NbMoSiC3 (space group P3m1), P3m1 atomic arrangement with 21% mixed pairs by DFT (r2SCAN) -> formation energy 0.13 eV/atom
AuLi4 (space group I4/m) by DFT-LDA (remark: without LO-TO splitting) -> highest zone-center phonon 461 cm-1
Ba2Ga7Sn (space group P-4m2) by PET-OMat-S (machine-learned potential) -> bulk modulus 42 GPa
Ba2Lu2S5 (space group Ima2) by DFT (PBEsol) -> electron effective mass 0.40 m_e
Ti2Si3 (space group P-4c2) by PET-OMat-S (machine-learned potential) -> elastic constant C44 32.26 GPa, Poisson's ratio (Hill average) 0.338, longitudinal speed of sound in a polycrystal 6.763 km/s, transverse speed of sound in a polycrystal 3.343 km/s, elastic Debye temperature 436.7 K
Ag5Sn2 (space group P-1), -0.8% biaxial strain parallel to (010) by DFT (PBEsol) -> density of states within about 0.2 eV of the Fermi level 0.319 states/eV per atom, energy relative to the unstrained cell 0.555 meV/atom, mean in-plane stress, positive in tension -0.576 GPa
Mo2Al3 (space group I4/mmm), at a pressure of 4.5 GPa by DFT-LDA -> volume 14.4 Å³/atom
Ti4InN2S (space group P-6m2), -1.2% biaxial strain parallel to (11-20) by PET-OMat-S (machine-learned potential) -> volume 13.2 Å³/atom